Calculated properties

optB88-vdW//r²SCAN+rVV10 run on OH-terminated amorphous SiO2 (4.1 OH nm⁻²), reaction O-H* + Hf(OtBu)4 → O-Hf(OtBu)3* + tBuOH (Hf(OtBu)4 = tetrakis(tert-butoxo)hafnium) at a full inhibitor layer of butylphosphonic acid (bound by BuPO3H2 + OH* → PC4H10O3* + H2O; 3.4 per nm²), 1.45 nm² surface unit cell (remark: not checked against measurements; from a constrained structure, not a true saddle; one patch of a glass that a learned potential made; other bonds change too; the slab has a lower form) finished: saddle-point energy relative to the isolated reactants = 5.56 eV
r²SCAN+rVV10 run on amorphous-phase Si2N2O, reaction Si-O + H2O → Si-OH + H-O of one molecule with one Si-O bond, in the activated complex formed at one typical bond 1.64 Å long, with 1 O and 3 N around the attacked silicon and 2 Si around the outgoing oxygen at 114° to the bond (remark: a learned potential made the glass; the attacked bond doesn't fully break) finished: q_Bader(attacked Si) = 3.14 e, Bader effective charge of the departing O atom = -1.55 e, partial charge (Bader) on the molecule's O = -1.43 e, net atomic charge of the transferred H from Bader analysis = 0.67 e
LAK on r²SCAN geometries run on amorphous InGaZnO4 with a low mass density of 5.24 g cm⁻³, O atom (bonded to 2 In and 2 Zn; 3.96 Å from the defect) at an O vacancy (charge 0; the missing O was bonded to 2 In and 2 Zn; nearest metals In at 1.5 Å, Zn at 2.3 Å, In at 2.3 Å, Zn at 3.3 Å and Ga at 3.4 Å) (remark: such values missed their lab check; a learned potential made the glass) finished: ¹⁷O QCC (C_Q) = 3.84 MHz
DD-PBE0 on HSE06 geometries run on β-Si3N4 (space group P63/m), B on Si's site next to P on Si's site, charge -1, spin 1/2, about C1 symmetry, nucleus: Si with 4 N at 1.72 to 1.74 Å, 3.15 Å from the atom with the most spin (remark: this charge is never the stable one; the isotropic part lacks core polarization) finished: ²⁹Si a_iso = -88.4 MHz, silicon-29 dipolar hyperfine coupling constant (A∥ − A_iso)/2 = -4.88 MHz
r²SCAN+rVV10 run on freestanding HfO2 membrane with (100) faces and 6 cation layers, derived from the antipolar orthorhombic Pbca polymorph, orientation given for a 10.0 × 5.2 × 5.0 Å bulk cell, each surface carrying 2 adsorbed HF per 26 Å² (remark: not checked against measurements) finished: avg. cation Bader charge, cation layer no. 1 from surface, avg. of both faces = 2.70 e, avg. cation Bader charge, cation layer no. 2 from surface, avg. of both faces = 2.66 e, avg. cation Bader charge, cation layer no. 3 from surface, avg. of both faces = 2.66 e
transition-state theory on r²SCAN+rVV10 run on bare Ru(0001) surface, reaction Hf(NMe2)4 → C8H23HfN4* + H* (by C-H scission; Hf(NMe2)4 = tetrakis(dimethylamido)hafnium) at a full inhibitor layer of 2,2,6,6-tetramethyl-3,5-heptanedione (enol) (bound by Hthd → C11H19O2* + ½ H2; 1.9 per nm²), 1.57 nm² supercell, gas pressure 10 Pa (remark: not checked against measurements; a product has no bond to the surface, and might desorb; assumes that the H is carried off; with estimated vibrations) finished: common logarithm of the net per-site reaction rate in s⁻¹ at 150 °C, competition from other reactions ignored = -13.4, common logarithm of the net per-site reaction rate in s⁻¹ at 250 °C, competition from other reactions ignored = -12.1, common logarithm of the net per-site reaction rate in s⁻¹ at 350 °C, competition from other reactions ignored = -11.2
PBE0-D3(BJ)/SMD//B3LYP-D4 run on the aqueous cleavage of the Y-O bond of Y(OH)F(H2O)-OY(OH)2(H2O) (a cluster model of Y2O3) by HF2⁻, 3 further explicit waters, etchant at 1 mol/L, a path on which the metal first binds the new group (remark: this method missed its lab check; no saddle was found, so a constrained structure stands in for it; includes the metal's uptake of water; the metal may hold too few waters; forms with a further bridge, which can be much lower, were left out) finished: Gibbs free energy of TS3 (Y-O bond cleavage) relative to the separated reactants at 25 °C = -79.1 kJ/mol
PBE0-D3(BJ)//ωB97X-D3(BJ) run on gas-phase dissociative ionization e⁻ + Si(OMe)3(O2CH) → Si(OMe)2(O2CH) + OCH3⁺ (rearranged) + 2 e⁻ (remark: not checked against measurements) finished: thermochemical onset at 0 K = 12.10 eV